First-principles data

CaZrIr2 (P4/mmm), under biaxial strain of -4.5% in the (001) plane, other dimensions fixed by DFT-LDA (remark: doubtful) => mean magnitude of the group velocity on the Fermi surface 7.011 10⁵ m/s
LiIr (P-6m2) by DFT (PBEsol) (remark: doubtful) => mean magnitude of the group velocity on the Fermi surface 4.898 10⁵ m/s
Nb2MoZn (P4/mmm), -1.5% uniaxial strain along [110] by rSCAN (remark: doubtful) => mean magnitude of the group velocity on the Fermi surface 4.260 10⁵ m/s
ZrPd2 (I4/mmm), fixed TiPd2 cell by N12 (remark: doubtful) => mean magnitude of the group velocity on the Fermi surface 3.964 10⁵ m/s
cubic Mn2RuSn (F-43m) by DFT (PBEsol) => mean magnitude of the group velocity on the Fermi surface 1.359 10⁵ m/s, spin polarisation of the electronic states near the Fermi level -10.07 %, max. atomic spin moment ms 2.948 μB
SrCuAg (P-6m2) by mBEEF (remark: doubtful) => mean magnitude of the group velocity on the Fermi surface 7.043 10⁵ m/s
Ba3Ca (Fm-3m), fixed Ba3Sr cell by rMS-RPBEl (remark: doubtful) => mean magnitude of the group velocity on the Fermi surface 1.967 10⁵ m/s
CsCl-type MnPd by r²SCAN+rVV10 (remark: not the ground state; doubtful) => mean magnitude of the group velocity on the Fermi surface 5.438 10⁵ m/s